First-principles data

Li3Pb2US6 (space group C2/m, no. 12) was studied in r2SCAN, where its electron mass (along b) equals 9.4 m_e and its electron mass (at 5° from a) equals 16 m_e.
AcCoIrO6 (space group P312) was studied in r2SCAN+U, where its electron mass (in the ab plane) equals 2.4 m_e.
Ca2CeO4 (space group Pbam, no. 55) was studied in r2SCAN, where its electron mass (along c) equals 9.8 m_e.
Within r2SCAN+U+rVV10, CrOCl (space group Pmmn) is found to have an electron mass (along b) of 1.2 m_e, an electron mass (along a) of 1.7 m_e and an electron mass (along c) of 7.9 m_e.